Computed values

Formula & Space group & Theory & Remark & Mixing enthalpy with respect to R-3 Tl$_{2}$ZrBr$_{6}$ and R-3 Cs$_{2}$ZrBr$_{6}$ [meV atom⁻¹] \\
\hline
CsTlZrBr$_{6}$ & R3 & LDA & doubtful: the cell and its end members may not have kept one structure & 9.149 \\